DFT results

Crystal & System & Method & Remark & Effective thin-film piezoelectric coefficient d$_{33}$,f (substrate-clamped, along the surface normal) [pm/V] \\
\hline
polar orthorhombic (Pca21) ZrO2 & (101) film at +2% biaxial strain, single domain, axis 1 the long one and 3 along the polarization as counted from fluorite & DFT (PBEsol) & not checked against measurements & -2.70 \\